| Crystal | Space group | Case | Theory | Calculated band-gap energy [eV] |
|---|---|---|---|---|
| BaCaTiO4 | I4mm | - | r2SCAN | 2.21 |
| AlB5N6 | P3m1 | -2% uniaxial strain along [1-100] | GFN1-xTB (tight binding) | 0.58 |